Calculated properties

When Cu3Ti-type Cu3Sn (shear strain of +1.5% between the [010] and [100] directions) is calculated with DFT-r2SCAN, the density of states within about 0.2 eV of the Fermi level is 0.258 states/eV per atom, the energy relative to the unstrained cell is 0.666 meV/atom and the shear stress is 0.975 GPa.
When C11b NbSi2 (shear strain of +6.75% between the [100] and [001] directions) is calculated with vdW-DF-cx, the density of states within about 0.2 eV of the Fermi level is 0.337 states/eV per atom, the mean Fermi velocity is 6.448 10⁵ m/s, the energy relative to the unstrained cell is 37.97 meV/atom and the shear stress is 12.10 GPa.
When W (Fd-3m) (+2.25% biaxial strain in the (001) plane) is calculated with DFT-r2SCAN, the density of states within about 0.2 eV of the Fermi level is 1.170 states/eV per atom, the energy relative to the unstrained cell is 6.396 meV/atom and the mean in-plane stress, positive in tension is 3.471 GPa.
We ran r²SCAN+rVV10 on TaW2 (Fd-3m) and found that its density of states within about 0.2 eV of the Fermi level is 0.758 states/eV per atom.
When Co2NiCuAl4 (#38) is calculated with WC, the density of states within about 0.2 eV of the Fermi level is 0.496 states/eV per atom.
When Au5In (P-62m) is calculated with DFT (LDA), the density of states within about 0.2 eV of the Fermi level is 0.295 states/eV per atom.
We ran DFT-PBEsol on B2 NiMn (Pm-3m) (+1% biaxial strain in the (001) plane) and found that its density of states within about 0.2 eV of the Fermi level is 0.752 states/eV per atom, its mean Fermi velocity is 3.370 10⁵ m/s, its spin polarisation near the Fermi level is -63.02 %, its largest spin moment on one atom is 3.423 μB, its magnetocrystalline anisotropy (positive for an easy axis) is 0.018 meV/atom and its magnetocrystalline anisotropy per volume (positive for an easy axis) is 0.242 MJ/m³.
When Au5Ag4Bi (P3m1) is calculated with r²SCAN+SOC, the density of states within about 0.2 eV of the Fermi level is 0.313 states/eV per atom.